DFT results

When Br9Cs3MgTl2 (P-3m1) is calculated with r2SCAN+rVV10, the average QTAIM atomic volume of Cs is 41.0 Å^3, the average QTAIM atomic volume of Tl is 22.6 Å^3, the average QTAIM atomic volume of Mg is 6.0 Å^3 and the average QTAIM atomic volume of Br is 39.4 Å^3.
When Ba2BiTe4 (C2/m) is calculated with r2SCAN+rVV10, the average QTAIM atomic volume of Ba is 28.9 Å^3, the average QTAIM atomic volume of Bi is 27.1 Å^3 and the average QTAIM atomic volume of Te is 43.6 Å^3.